Simulation summary

When the etch step (*O)2SiF2 + HF(g) + H2O(g) → (*O)SiF3 + *OH + H2O(g) (HF breaking the Si-O back bond, with H2O as the proton's relay) on amorphous SiO2 with 4.1 F per nm² (at the Si that starts bonded to F at 1.56, F at 1.58, O at 1.60 and O at 1.61 Å, whose 1.61 Å bond breaks, 1.45 nm² cell) is calculated with r²SCAN+rVV10 (remark: one edge is a state of the slab's back; one patch of a glass that a learned potential made; one site of one small amorphous model; the surface is metastable, as it has a lower form), the E_HOMO (slab, before reaction, vs. vacuum) is -8.84 eV, the LUMO level of the slab before the etch step (E_vac = 0) is -2.35 eV, the highest occupied energy level of the slab relative to vacuum after the reaction step and removal of any gaseous product is -8.74 eV and the bottom of the slab's unoccupied states relative to vacuum at the end of the step, with any evolved gas removed is -2.25 eV. We ran r²SCAN+rVV10 on the etch step (*Ge)(*Si)SiF2 + F2(g) → (*Ge)SiF3 + *SiF (F2 breaking the Si-Si back bond; once the site has reacted with 1 F2; Ge in place of one of the site's Si neighbours) on F-terminated Si(100)-(2×1) (one F per dimer atom) (lateral cell size: 1.18 nm²) (remark: its k-points omit Γ, so the gap may be too wide) and found that its E_HOMO (slab, before reaction, vs. vacuum) is -6.73 eV, its LUMO level of the slab before the etch step (E_vac = 0) is -5.28 eV, its highest occupied energy level of the slab relative to vacuum after the reaction step and removal of any gaseous product is -6.85 eV and its bottom of the slab's unoccupied states relative to vacuum at the end of the step, with any evolved gas removed is -5.22 eV.